DFT results

We ran G0W0 from HSE06 on ScAl3CO4 (R3m) (start: HSE06) and found that its smallest direct quasiparticle gap from G0W0 on top of HSE06 is 1.54 eV and its minimum direct gap minus fundamental gap (G0W0 on HSE06) is 0.00 eV.
When CsBaPoF (P4/nmm) (start: HSE06) is calculated with G0W0 from HSE06, the smallest direct quasiparticle gap from G0W0 on top of HSE06 is 2.58 eV and the minimum direct gap minus fundamental gap (G0W0 on HSE06) is 0.00 eV.